Simulation summary

Q: What does DFT-r2SCAN give for an O atom (bonded to 1 In and 2 Ga; 2.69 Å from the defect) at interstitial H (charge +1; as a hydroxyl; nearest metals Ga at 2.3 Å, Zn at 2.5 Å, Ga at 2.7 Å, In at 2.7 Å and Ga at 3.0 Å) in amorphous oxide with a metal composition of In:Ga:Zn = 3:2:1 (remark: such values missed their lab check; a learned potential made the glass)?
A: The C_Q (e²qQ/h) of ¹⁷O is 5.68 MHz and the quadrupolar asymmetry is 0.60.

Q: What does DFT-r2SCAN give for an O atom (bonded to 2 In and 1 Ga; 2.71 Å from the defect) at interstitial H (charge -1; as H on metal; nearest metals Ga at 1.5 Å, Ga at 2.6 Å, Ga at 2.9 Å, In at 2.9 Å and Ga at 3.0 Å) in amorphous In-Ga oxide (In:Ga = 1:1) (remark: not checked against measurements; a learned potential made the glass; usually not the lowest form at this charge; includes a lasting rearrangement of the glass; without the cell's charged background, about 0.2 eV higher per unit of positive charge; with the core hole its sign may differ)?
A: The initial-state O 1s binding energy relative to the average for oxygen in the defect-free film is -0.38 eV and the change in the atom's initial-state O 1s binding energy on introducing the defect is -0.11 eV.

Q: What does RPBE give for Si replacing Al at the coincidence heterointerface of IrAl(110) and the Ta-terminated (0001) face of WC-prototype TaN (one impurity atom per 1.14 nm², near-coincidence match of 9:16 surface cells, in-plane rotation 5.9°, misfit accommodated by straining TaN -0.4% and -4.2%) (remark: the same calculation in r2SCAN missed its lab check; an idealized interface, with no sites tried inside the TaN; the conductor would break within itself first)?
A: The change in Griffith work of interfacial separation per solute atom (Rice-Wang, negative if embrittling), solute on the IrAl fracture surface is -0.21 eV.

Q: What does r2SCAN ΔSCF on r2SCAN+rVV10 geometries give for a C atom (bonded to H and 2 C; one of 3 alike) of intact adsorbed pyridine on pristine NiAl(110) (adsorption density 1.08 nm⁻²) (remark: not checked against measurements; a charge-transfer final state, so the main line may lie higher)?
A: The core-level C 1s binding-energy shift (relative to C bonded to H and 2 C in gaseous pyridine, a mean over 3 such atoms, after adding the adsorbate-free surface's work function) is -0.87 eV and the final-state (screening) part of the C 1s shift (relative to C bonded to H and 2 C in gaseous pyridine, a mean over 3 such atoms, after adding the adsorbate-free surface's work function) is -2.61 eV.

Task: estimate the r2SCAN+rVV10 result for the etch step (*Si)(*SiH)2Si• + SF6(g) → (*Si)(*SiH)2SiF + SF5(g) (the dangling bond taking F from SF6) on hydrogen-terminated silicon (110) with one Si-H bond per top-layer atom (in-plane cell area of 1.25 nm²).
Answer: ΔE$_{ZPE}$, adsorbed reactant to TS -0.08 eV, ZPE correction to E$_{TS}$ (referenced to the separated reactants) -0.09 eV, ZPE(adsorbed reactant state) − ZPE(separated reactants) 0 eV and ZPE contribution to the overall reaction energy (reactants and products both separated) -0.08 eV

Q: What does r2SCAN + T-matrix and Boltzmann transport give for phosphorus on the tellurium site in ZnTe (defect charge -1, concentration 1e20 cm⁻³, carrier-phonon scattering not included) (remark: this method missed its lab check on dopants that give free carriers)?
A: The average phonon-defect scattering rate at 0.5 THz due to the mass difference only is 0.048 ns⁻¹, the average phonon-defect scattering rate at 1 THz due to the mass difference only is 0.87 ns⁻¹, the average phonon-defect scattering rate at 1.5 THz due to the mass difference only is 6.8 ns⁻¹ and the average phonon-defect scattering rate at 2 THz due to the mass difference only is 25 ns⁻¹.

Task: estimate the harmonic transition-state theory on optB88-vdW//rev-vdW-DF2 result for the surface reaction C$_2$H$_4$_ads → CH$_2$CH_ads + H_ads on single-crystal Ir(100) (remark: the same calculation in rev-vdW-DF2 missed its lab check on barriers).
Answer: 200 °C forward rate constant, log10(k/s⁻¹) 9.4, 300 °C forward rate constant, log10(k/s⁻¹) 10.0, 400 °C forward rate constant, log10(k/s⁻¹) 10.3, log10(k$_{rev}$/s⁻¹) at 300 °C, per site at unit coverages 6.4 and log10 of the reactive uptake coefficient per gas-surface collision at T = 300 °C 0.0

Task: estimate the DFT-r2SCAN result for the complex formed by oxygen on the carbon site and scandium on the silicon site in 4H-SiC (C_h–Si_k site pair, total magnetization 1 μ_B (q = 0) and 0 μ_B (q = -1)).
Answer: ΔQ (0/-1) 1.54 amu^½ Å and peak atomic displacement for the 0/-1 charge-state pair 0.24 Å

Task: estimate the r2SCAN+rVV10 result for the reaction Hf-O + H2 → Hf-H + H-O of one molecule with one Hf-O bond in amorphous Hf2Si2O5N2 (at one 2.11 Å bond picked as typical, with the attacked Hf bonded to 4 O and 2 N, and the leaving O to 1 Si and 2 Hf at angles of 97° and 100° to the bond) (remark: a learned potential made the glass; other bonds change too).
Answer: zero-point energy correction to the pre-reaction complex energy (relative to the free gas and the empty glass) 0.20 eV and zero-point energy correction to the transition-state energy relative to the free gas and the empty glass 0.18 eV

Q: What does r2SCAN+rVV10 give for orthorhombic antipolar ZrO$_2$ (space group No. 61, Pbca) containing sodium on 6.25% of its cation sites and charge-balancing oxygen vacancies on 4.69% of its O sites (zero pressure, one Zr$_{30}$Na$_2$O$_{61}$ SQS)?
A: The effective coordination number of Na is 5.3, the mean interatomic distance from Na to its bonded neighbors is 2.337 Å, the effective coordination number of Zr is 6.5, the mean interatomic distance from Zr to its bonded neighbors is 2.135 Å, the effective coordination number of O is 3.4 and the mean interatomic distance from O to its bonded neighbors is 2.139 Å.

Task: estimate the ωB97M-V//r2SCAN+rVV10 result for the reaction O-H* + O-Hf(OtBu)3* → (O)2Hf(OtBu)2* + tBuOH (later ligand exchange; following O-H* + Hf(OtBu)4 → O-Hf(OtBu)3* + tBuOH; the grafted Hf is bonded to two O of the surface) on hydroxylated monoclinic HfO$_2$(-111) with 2.3 terminal and 2.3 bridging OH/nm² (surface supercell of 1.31 nm²) (remark: not checked against measurements; may be largely strain).
Answer: reaction energy with products still adsorbed 1.25 eV

Task: estimate the DFT-HSE06 result for the complex formed by a silicon-on-nitrogen antisite defect and a silicon-on-nitrogen antisite defect in β-Si$_3$N$_4$ (charge -1, spin 1/2, on the N site with 3 Si at a mean 1.73 Å and the N site with 3 Si at a mean 1.73 Å, about C1 symmetry, nucleus: Si with 3 N at 1.75 to 1.81 Å and 1 Si at 2.17 Å, with the most spin) (remark: this charge is never the stable one).
Answer: net unpaired spin inside the atomic Voronoi polyhedron 0.246 electrons, s-orbital spin population in the atom's PAW sphere 0.010 electrons, integrated p spin density inside the atomic PAW sphere 0.048 electrons and d-orbital spin population in the atom's PAW sphere 0.029 electrons

Q: What does optB88-vdW//rev-vdW-DF2 give for *Ta(CH$_3$O)$_4$(NH) → *Ta(CH$_3$OH)(CH$_3$O)$_3$N on ε-TaN(10-11) (N-terminated) (remark: the same calculation in rev-vdW-DF2 missed its lab check)?
A: The E$_a$ from the adsorbed reactant is 1.28 eV.

Task: estimate the r2SCAN+rVV10//rev-vdW-DF2 result for the transfer of one chlorine atom from AlCl3* to the surface, leaving AlCl2*, on F-modified IrAl(110) (Al/Ir-terminated, 9.8 preadsorbed F/nm²) (supercell area of 1.02 nm²) (remark: the same calculation in rev-vdW-DF2 missed its lab check on clean surfaces' barriers; the layer has a lower arrangement that the search missed; the surface itself rearranges; counts from the reactant's rearranged layer; the search may have missed a lower arrangement of the layer; may include a further rebuilding of the surface; any barrier to entering the layer is left out).
Answer: transition-state energy referenced to the vapor-phase reactant -2.52 eV

Q: What does DFT-PBEsol give for Ru replacing Al at the coincidence heterointerface of NiAl(110) and the Ta-terminated (0001) face of WC-prototype TaN (one impurity atom per 1.51 nm², near-coincidence match of 13:20 surface cells, in-plane rotation 16.1°, misfit accommodated by straining TaN 1.5% and -0.6%) (remark: the same calculation in r2SCAN missed its lab check; an idealized interface, with no sites tried inside the TaN; the conductor would break within itself first)?
A: The change in Griffith work of interfacial separation per solute atom (Rice-Wang, negative if embrittling), solute on the NiAl fracture surface is 1.43 eV.

Q: What does PBEsol on HSE06 geometries give for the complex formed by lithium on the aluminum site and a nitrogen monovacancy in AlN (charge -2, spin 1/2, about Cs symmetry, nucleus: Al with 3 N at 1.92 to 1.96 Å, 2.99 Å from the atom with the most spin, mean of 2 alike) (remark: the isotropic part lacks core polarization)?
A: The a$_{iso}$(²⁷Al) is 90.0 MHz and the b(²⁷Al) = (A$_∥$ − A$_{iso}$)/2 is 12.0 MHz.

Task: estimate the LAK on r2SCAN geometries result for an In atom (bonded to 6 O at 2.08 to 2.35 Å) in amorphous oxide with a metal composition of In:Ga:Zn = 5:1:6 (defect-free quenched configuration #7) (remark: such values missed their lab check, which had only other elements; a learned potential made the glass).
Answer: ¹¹⁵In nuclear quadrupole coupling constant (C_Q) -196 MHz

Q: What does LAK on r2SCAN geometries give for an H atom (neighbours In at 1.90 Å (which has 5 O), In at 1.96 Å (4 O); nearest O at 2.46 and 2.52 Å) at interstitial H (charge -1; as H on metal; nearest metals In at 1.9 Å, In at 2.0 Å, In at 2.9 Å, In at 3.3 Å and In at 3.4 Å) in a-In$_2$O$_3$ (remark: such values missed their lab check, which had only other elements; a learned potential made the glass; the structure isn't a minimum in HSE06; usually not the lowest form at this charge)?
A: The ²H C_Q is 0.039 MHz and the quadrupolar asymmetry is 0.60.

Q: What does optB86b-vdW on r2SCAN geometries give for palladium at an interstitial site in Ti$_3$SiC$_2$ (space group P6$_3$/mmc) (remark: not checked against measurements)?
A: The E$_{sol}$(Pd) vs. bulk Pd is 0.62 eV.

Q: What does DFT-HSE06 give for near-interface O interstitial in the o-Hf$_{0.5}$Zr$_{0.5}$O$_2$(100)/a-SiO$_2$ stack (0.4 Å into the orthorhombic Hf0.5Zr0.5O2 from interface 2, bonded to 1 Hf + 1 Si + 1 Zr at charge +2, bonded to 1 Hf + 1 Si + 1 Zr at charge -2) (remark: one site in one model; the defect moves or rebonds away from this site; this method missed its lab check)?
A: The isotropic 17O hyperfine parameter at the most spin-polarized atom in charge state -1 is -109.2 MHz.

Q: What does RPBE on rescaled r2SCAN geometries give for nitrogen at an interstitial site in Ag (space group Fm-3m) (NH$_3$ and H$_2$ partial pressures of 1 bar each, compound formation neglected) (remark: the same calculation in r2SCAN missed its lab check on heats of solution)?
A: The log₁₀ solubility of N (N/host atomic ratio) at 100 °C is -52.6, the log₁₀ solubility of N (N/host atomic ratio) at 400 °C is -28.4 and the log₁₀ solubility of N (N/host atomic ratio) at 800 °C is -17.0.

Q: What does r2SCAN+rVV10 give for the etch step CF4(g) → CF3 (near the surface, with no covalent bond to it) + F (on 1 Ga) (CF4 breaking its C-F bond) on pristine GaP(110) surface (cell area 1.25 nm²) (remark: its electronic state is in doubt)?
A: The ΔZPE of reaction (separated reactants → product) is -0.07 eV.

Q: What does DFT-PBEsol give for copper diffusion along the coincidence-site-lattice interface between iridium (111) and titanium-terminated TiN(111) (16:13 heterointerface supercell, azimuthal angle 13.9°, misfit strain of 0.8% and 0.8% accommodated in TiN) (remark: the same calculation in r2SCAN missed its lab check; an idealized interface; metastable, as the host can rebuild around the defect)?
A: The Q = E$_f$ + E$_m$ along [-101] (E$_f$ = 0 if no defect must form) is 4.06 eV, the Q = E$_f$ + E$_m$ along [1-21] (E$_f$ = 0 if no defect must form) is 4.06 eV, the activation energy difference relative to bulk diffusion, along the easiest direction is -0.30 eV and the activation energy in the easiest direction minus the bulk value, plus the segregation energy is -0.55 eV.

Task: estimate the ωB97M-V//ωB97X-D3(BJ) result for the gas-phase dissociation PdF(acac)⁺ → PdF + acac⁺ (rearranged) (acac: acetylacetonato) (remark: not checked against measurements).
Answer: dissociation energy (T = 0 K) 2.15 eV